Calculated properties

r²SCAN gives an O atom (bonded to 1 In, 1 Ga and 2 Zn; 3.46 Å from the defect) at an O vacancy (charge 0; the missing O was bonded to 1 Ga and 3 Zn; nearest metals Zn at 1.7 Å, Zn at 1.8 Å, Ga at 1.8 Å, Zn at 2.6 Å and In at 3.4 Å) in amorphous InGaZnO4 (remark: such values missed their lab check; a learned potential made the glass) a ¹⁷O NMR quadrupolar coupling parameter C_Q of 1.90 MHz and a η (EFG) of 0.80.